First-principles data

| formula | system | method | remark | Bader charge of the attacked As [e] | Bader charge of the leaving Se [e] | Bader charge of the molecule's attacking H [e] | Bader charge of the transferred H [e] |
|---|---|---|---|---|---|---|---|
| a-As2Se3 | reaction As-Se + H2 → As-H + H-Se of one molecule with one As-Se bond, in the activated complex for reaction at As in 3-fold Se coordination, cleaving a typical 2.42 Å bond to Se that links 2 As at an angle of 91° | r2SCAN+rVV10 | a learned potential made the glass; the attacked bond doesn't fully break | 0.64 | -0.18 | -0.26 | 0.10 |